Al2Te3 [Cc, No. 9]
functional: PBEsol, with the gap widened to HSE06's
electronic permittivity with the gap widened to HSE06's: 7.2
static permittivity with the gap widened to HSE06's: 10.1

NaNbS2 [P63/mmc, No. 194], carriers: electrons
functional: PBEsol, with the gap widened to HSE06's
electronic permittivity with the gap widened to HSE06's: 9.8
static permittivity with the gap widened to HSE06's: 11.7

orthorhombic Sr2Si [Pnma, No. 62], carriers: both
functional: PBEsol, with the gap widened to HSE06's
electronic permittivity with the gap widened to HSE06's: 13.5
static permittivity with the gap widened to HSE06's: 30.0

Bi2OS2 [P4/nmm, No. 129]
functional: PBEsol, with the gap widened to HSE06's
electronic permittivity with the gap widened to HSE06's: 14.6
static permittivity with the gap widened to HSE06's: 144.1

Cs3Au3P2 [R-3m, No. 166]
functional: PBEsol, with the gap widened to HSE06's
electronic permittivity with the gap widened to HSE06's: 6.4
static permittivity with the gap widened to HSE06's: 13.1

cadmium thiogallate (CdGa2S4)
functional: PBEsol, with the gap widened to HSE06's
electronic permittivity with the gap widened to HSE06's: 5.2
static permittivity with the gap widened to HSE06's: 8.6

ottemannite Sn2S3
functional: PBEsol, with the gap widened to HSE06's
electronic permittivity with the gap widened to HSE06's: 8.9
static permittivity with the gap widened to HSE06's: 20.7

NaLiMgS2 [P3m1]
functional: PBEsol, with the gap widened to HSE06's
electronic permittivity with the gap widened to HSE06's: 3.6
static permittivity with the gap widened to HSE06's: 8.1